{"compound": "the gas-phase protolysis Rh(MeCp)(chd) + CH3OH → Rh(CH3O)(chd) + MeCpH", "system": "MeCpH: 1-methylcyclopentadiene, chd: 1,3-cyclohexadiene", "method": "transition-state theory with Eckart tunneling on r²SCAN-D4//ωB97X-D3(BJ)", "remark": "the same calculation in ωB97M-V missed its lab check on rates", "decadic logarithm of the reaction rate constant in cm³ per molecule per second at 100 °C in the high-pressure limit": -30.1, "decadic logarithm of the reaction rate constant in cm³ per molecule per second at 200 °C in the high-pressure limit": -25.8, "decadic logarithm of the reaction rate constant in cm³ per molecule per second at 300 °C in the high-pressure limit": -23.6, "decadic logarithm of the reaction rate constant in cm³ per molecule per second at 400 °C in the high-pressure limit": -22.1}
{"compound": "gas-phase abstraction Cu(hfac)(vtms) + H → Cu(Si(CH2)(CH3)2(CHCH2))(hfac) + H2", "system": "hfac: hexafluoroacetylacetonate, vtms: vinyltrimethylsilane, SiC5H12", "method": "transition-state theory with Eckart tunneling on r²SCAN-D4//ωB97X-D3(BJ)", "remark": "not checked against measurements", "decadic logarithm of the reaction rate constant in cm³ per molecule per second at 100 °C in the high-pressure limit": -11.7, "decadic logarithm of the reaction rate constant in cm³ per molecule per second at 200 °C in the high-pressure limit": -11.5, "decadic logarithm of the reaction rate constant in cm³ per molecule per second at 300 °C in the high-pressure limit": -11.3, "decadic logarithm of the reaction rate constant in cm³ per molecule per second at 400 °C in the high-pressure limit": -11.2}
{"compound": "reaction of TiCl₃F with HCl to form TiCl₄ and HF in the gas phase", "method": "transition-state theory with Eckart tunneling on CCSD(T)//ωB97X-D3(BJ)", "remark": "the same calculation in ωB97M-V missed its lab check on rates; its basis overbinds saddles with such heavy atoms, so the barrier is probably too low", "decadic logarithm of the reaction rate constant in cm³ per molecule per second at 100 °C in the high-pressure limit": -21.5, "decadic logarithm of the reaction rate constant in cm³ per molecule per second at 200 °C in the high-pressure limit": -19.8, "decadic logarithm of the reaction rate constant in cm³ per molecule per second at 300 °C in the high-pressure limit": -18.6, "decadic logarithm of the reaction rate constant in cm³ per molecule per second at 400 °C in the high-pressure limit": -17.8}
{"compound": "the gas-phase insertion Ti(CH3)Cl3 + SiF2 → Ti(SiClF2)(CH3)Cl2", "method": "transition-state theory with Eckart tunneling on r²SCAN-D4//ωB97X-D3(BJ)", "remark": "the same calculation in ωB97M-V missed its lab check on rates; overstated, as the saddle lies below the reactants; may be far slower at low pressure", "decadic logarithm of the reaction rate constant in cm³ per molecule per second at 100 °C in the high-pressure limit": -13.0, "decadic logarithm of the reaction rate constant in cm³ per molecule per second at 200 °C in the high-pressure limit": -13.4, "decadic logarithm of the reaction rate constant in cm³ per molecule per second at 300 °C in the high-pressure limit": -13.6, "decadic logarithm of the reaction rate constant in cm³ per molecule per second at 400 °C in the high-pressure limit": -13.7}
{"compound": "homogeneous gas reaction in which Ni(CO)₃ oxidatively adds PH₃ to afford NiH(PH₂)(CO)₃", "method": "transition-state theory with Eckart tunneling on PBE0-D3(BJ)//ωB97X-D3(BJ)", "remark": "the same calculation in ωB97M-V missed its lab check on rates; a far lower saddle may exist; may be far slower at low pressure", "decadic logarithm of the reaction rate constant in cm³ per molecule per second at 100 °C in the high-pressure limit": -27.6, "decadic logarithm of the reaction rate constant in cm³ per molecule per second at 200 °C in the high-pressure limit": -24.6, "decadic logarithm of the reaction rate constant in cm³ per molecule per second at 300 °C in the high-pressure limit": -22.5, "decadic logarithm of the reaction rate constant in cm³ per molecule per second at 400 °C in the high-pressure limit": -21.1}
{"compound": "gas-phase reaction Ru(C2H5)Cp(CO)2 + SiH(OSiH3)3 → RuH(C2H5)(CO)2 + Si(OSiH3)3(cyclo[CHCHCHCHCH])", "system": "second reactant: a molecular model of a hydride; surface modeled: silica", "method": "transition-state theory with Eckart tunneling on r²SCAN-D4//ωB97X-D3(BJ)", "remark": "not checked against measurements", "decadic logarithm of the reaction rate constant in cm³ per molecule per second at 100 °C in the high-pressure limit": -41.6, "decadic logarithm of the reaction rate constant in cm³ per molecule per second at 200 °C in the high-pressure limit": -36.4, "decadic logarithm of the reaction rate constant in cm³ per molecule per second at 300 °C in the high-pressure limit": -33.0, "decadic logarithm of the reaction rate constant in cm³ per molecule per second at 400 °C in the high-pressure limit": -30.5}